Calculated properties

DFT (r2SCAN) predicts that Ga2Zr6B (P-62m) has a formation energy of -0.48 eV/atom. DFT (r2SCAN) gives CaY8 (I4/mmm) a formation energy of 0.09 eV/atom. DFT (r2SCAN) predicts that strontium niobium oxynitride (SrNbO2N) (P4mm) has a formation energy of -2.53 eV/atom. r2SCAN+rVV10 gives ZnGeSe2 (P3m1) a formation energy of -0.45 eV/atom. r2SCAN+rVV10 gives IrRhBaSb2 (I-4m2) a formation energy of -0.66 eV/atom. DFT (r2SCAN) predicts that BaUO6PF (P21/c) has a formation energy of -3.23 eV/atom. DFT (r2SCAN) predicts that LaScB2O6 (R-3) has a formation energy of -3.30 eV/atom. DFT (r2SCAN) gives VTi2Si2 (P4/mbm) a formation energy of -0.74 eV/atom. DFT (r2SCAN) gives Pd2La4O (I4/mmm) a formation energy of -1.29 eV/atom. r2SCAN+U predicts that Mo2(PO4)3 (P1) has a formation energy of -2.29 eV/atom. r2SCAN+U gives VScF6 (Fm-3m) a formation energy of -3.73 eV/atom. DFT (r2SCAN) predicts that GaNi14Cr (P4/mmm) has a formation energy of -0.05 eV/atom. DFT (r2SCAN) predicts that Li3Mg2SbO6 (C2/m) has a formation energy of -2.36 eV/atom. r2SCAN+U gives NpBa2RbO5 (Immm) a formation energy of -2.95 eV/atom. r2SCAN+rVV10 predicts that C6H20N2S6 (P2/c) has a formation energy of -0.17 eV/atom. DFT (r2SCAN) gives Au6ZnGe (I4/mmm) a formation energy of 0.01 eV/atom. DFT (r2SCAN) gives Cu4Lu3Si4 (Immm) a formation energy of -0.66 eV/atom. r2SCAN+rVV10 predicts that PbNaCsCl6 (P312) has a formation energy of -1.52 eV/atom. DFT (r2SCAN) predicts that BiNi2ZrSc4 (I4/mcm) has a formation energy of -0.45 eV/atom. DFT (r2SCAN) predicts that Ti2Y (Cmcm) has a formation energy of 0.14 eV/atom. DFT (r2SCAN) gives GdSb3O9 (P21/m) a formation energy of -1.97 eV/atom. DFT (r2SCAN) predicts that Sn4Sr3Ba2 (P21/c) has a formation energy of -0.78 eV/atom. DFT (r2SCAN) predicts that V2ULi2S6 (C2/m) has a formation energy of -1.51 eV/atom. DFT (r2SCAN) predicts that Ti5NiIr4 (P4/mmm) has a formation energy of -0.81 eV/atom.